Computed values

[DFT (r2SCAN)] orthorhombic disilicon dinitride oxide, Ti_{i} diffusion, charge state +2, unpaired electrons: 2 (remark: this method missed its lab check): migration barrier along [0 0 1] = 0.90 eV
[r²SCAN on a learned potential's paths] B1 strontium monoxide, O vacancy diffusion, ion charge: -2, path: the easiest: migration barrier = 1.65 eV
[DFT (r2SCAN)] rhombohedral lithium metatantalate (R3c, #161), Fe_{i} diffusion, charge state +3, unpaired electrons: 5 (remark: If the spin changes on the way, to 3 unpaired electrons, the barrier in r2SCAN could be as low as 2.51 eV): 3D migration barrier = 2.63 eV
[RPA+ on r²SCAN's orbitals] gallium mononitride (GaN), In_{i} diffusion, charge state +3 (remark: In r2SCAN a form with the displaced host atom further from the guest, or the host further rearranged, lies up to 0.3 eV below the lowest compact form; this method missed its lab check): migration energy within the (0 0 1) plane = 1.11 eV
[RPA+ on r²SCAN's orbitals] rutile germanium(IV) oxide, Cu_{i} diffusion, charge state +1 (remark: this method missed its lab check): migration barrier along [0 0 1] = 0.09 eV
[CCSD(T) embedded in RPA+] GaP, Hf migration by the interstitial mechanism, zinc-blende, charge +4 (remark: The region's orbitals weren't clearly set apart from the rest in both structures, so the two regions may not be alike): 3D migration barrier = 2.47 eV
[CCSD(T) embedded in RPA+] zinc-blende boron nitride, Br_{i} diffusion, charge state +1 (remark: this method missed its lab check): 3D migration barrier = 5.66 eV
[RPA+ on r²SCAN's orbitals] ZrO2, La migration by the vacancy mechanism, monoclinic, on Zr's site, paired with a vacancy of Zr, charge -5 (remark: this method missed its lab check): migration barrier along [0 0 1] = 2.84 eV
[hybrid DFT (HSE06)] bixbyite yttrium sesquioxide (Ia-3, #206), Ta_{i} diffusion, charge state +2, unpaired electrons: 3 (remark: If the spin changes on the way, to 1 unpaired electrons, the barrier in r2SCAN could be as low as 2.12 eV; If the spin changes on the way, to 1 unpaired electrons, the barrier in HSE06 could be as low as 2.26 eV): 3D migration barrier = 2.46 eV
[hybrid DFT (HSE06)] zinc monoselenide (ZnSe), diffusion of Zn-site Na via Zn vacancies, charge state -3 (remark: The guest and the vacancy have formal charges of one sign, so they may repel, and be kept together only by the definition; In r2SCAN a form with the empty site further from the guest, or the host further rearranged, lies up to 0.2 eV below the lowest compact form; The r2SCAN search in 128 sites also met a path whose top is at only about 1.0 eV): 3D migration barrier = 1.18 eV
[HSE06 on a learned potential's paths] La3AgGeS7 (P63, #173), Ag_{i} diffusion, ion charge: 1, path: the easiest: migration barrier = 0.28 eV
[r²SCAN on a learned potential's paths] alabandite (manganous sulfide), Mn vacancy diffusion, ion charge: 2, path: the easiest: migration barrier = 0.82 eV
[hybrid DFT (HSE06)] In2O3 (Ia-3), H migration by the interstitial mechanism, bixbyite, charge +1: 3D migration barrier = 0.81 eV
[RPA+ on r²SCAN's orbitals] rutile titanium(IV) oxide, N_{i} diffusion, charge state +3 (remark: this method missed its lab check): 3D migration barrier = 0.94 eV
[hybrid DFT (HSE06)] cadmium(II) telluride (CdTe), diffusion of Cd-site Li via Cd vacancies, charge state -3 (remark: The guest and the vacancy have formal charges of one sign, so they may repel, and be kept together only by the definition): 3D migration barrier = 0.98 eV, highest saddle-point energy for solute jumps = 0.57 eV
[DFT (r2SCAN)] hcp titanium (P63/mmc, #194), diffusion of Ti-site Pt via Ti vacancies: migration barrier within the (0 0 1) plane = 0.97 eV, highest saddle-point energy for solute jumps = 0.97 eV, activation barrier for 3D migration (upper bound) = 1.09 eV, Q_d = 3.16 eV, vacancy formation energy (VFE) = 2.34 eV, E_b (solute–vacancy, positive = attractive) = 0.15 eV
[hybrid DFT (HSE06)] 3C-carborundum (F-43m, #216), interstitial vanadium diffusion, charge state 0, unpaired electrons: 5 (remark: In r2SCAN, at the highest saddle, a mostly filled level lies 0.13 eV above the host's conduction edge, so with that method's gap the defect may not hold this charge there; If the spin changes on the way, to 3 unpaired electrons, the barrier in r2SCAN could be as low as 2.88 eV; If the spin changes on the way, to 3 unpaired electrons, the barrier in HSE06 could be as low as 2.90 eV; If the spin changes on the way, to 1 unpaired electrons, the barrier in r2SCAN in the smaller cell could be as low as 3.09 eV): 3D migration barrier = 3.50 eV
[CCSD(T) embedded in RPA+] indium monophosphide (InP), S_{i} diffusion, charge state 0: 3D migration barrier = 1.02 eV
[DFT (r2SCAN)] fluorite-type calcium difluoride (Fm-3m, #225), S_{i} diffusion, charge state -2 (remark: r2SCAN's barrier changed by -0.87 eV from the smaller supercell to the larger, so it may not be converged in the cell's size; In r2SCAN a form with the displaced host atom further from the guest, or the host further rearranged, lies up to 0.8 eV below the lowest compact form; The lowest form's or the saddle's largest moves, in the smaller cell and then in HSE06, add up to over 0.8 Å, so HSE06's value is less sure): migration barrier within the (1 1 1) plane = 0.04 eV, activation barrier for 3D migration (upper bound) = 0.10 eV
[DFT (r2SCAN)] GaAs (F-43m), Ge migration by the vacancy mechanism, zinc-blende, on Ga's site, paired with a vacancy of Ga, charge -2: 3D migration barrier = 2.24 eV, highest saddle-point energy for solute jumps = 2.24 eV
[DFT (r2SCAN)] YOF (R-3m), K migration by the interstitial mechanism, rhombohedral, charge +1: migration barrier within the (0 0 1) plane = 2.49 eV, activation barrier for 3D migration (upper bound) = 3.59 eV
[hybrid DFT (HSE06)] β-gallium sesquioxide, F_{i} diffusion, charge state +1 (remark: The lowest form's or the saddle's largest moves, in the smaller cell and then in HSE06, add up to over 0.8 Å, so HSE06's value is less sure; At the highest saddle the closed shell isn't the lowest electronic state; In earlier runs, with structures that HSE06 relaxed itself, its barrier was 1.94 eV, so r2SCAN's may not suit this or the later methods; this method missed its lab check): migration barrier along [0 1 0] = 1.48 eV
[RPA+ on HSE06's orbitals] zinc monoxide (ZnO), Mn_{i} diffusion, charge state +2, unpaired electrons: 5 (remark: this method missed its lab check): 3D migration barrier = 0.75 eV
[hybrid DFT (HSE06)] hexagonal lanthanum sesquioxide, diffusion of O-site F via O vacancies, charge state +3 (remark: The guest and the vacancy have formal charges of one sign, so they may repel, and be kept together only by the definition; this method missed its lab check): migration energy within the (0 0 1) plane = 0.56 eV